Calculated properties

AlGe2Sb in I-42d, #122, at the lattice parameters of GaGe2Sb; DFT (r2SCAN); theoretical smallest valence-to-conduction band gap at the same k-point 0.680 eV
Ba2SrH3O3Br3 in R3, #146; BEEF-vdW; theoretical smallest valence-to-conduction band gap at the same k-point 4.433 eV